Simulation summary

cubic scandium trialuminide (Al₃Sc) [Pm3̄m], isolated [110] nanowire with a diameter of 1.55 nm, made, 64 atoms per unit cell, composition Al₄₈Sc₁₆ | r2SCAN | N_broken/N_bulk for bonds no longer than 3.47 Å in the ideal cut 17 % | undercoordinated atom fraction (as cut, before relaxation) 53 %
cubic elemental tantalum (Ta) [Im3̄m], isolated [110] nanowire with a diameter of 1.09 nm, made, 24 atoms per period | r2SCAN | N_broken/N_bulk for bonds no longer than 3.44 Å in the ideal cut 27 % | undercoordinated atom fraction (as cut, before relaxation) 75 %
TaP [I41md], free-standing 0.92 nm diameter [110] nanowire, 20 atoms per repeat, as Ta10P10 | r2SCAN | N_broken/N_bulk for bonds no longer than 3.03 Å in the ideal cut 23 % | undercoordinated atom fraction (as cut, before relaxation) 70 %
cubic titanium(III) nitride (TiN) [Fm3̄m], isolated [111] nanowire with a diameter of 0.94 nm, made, 54 atoms per unit cell, composition Ti₂₇N₂₇ | r2SCAN | N_broken/N_bulk for bonds no longer than 2.54 Å in the ideal cut 22 % | undercoordinated atom fraction (as cut, before relaxation) 56 %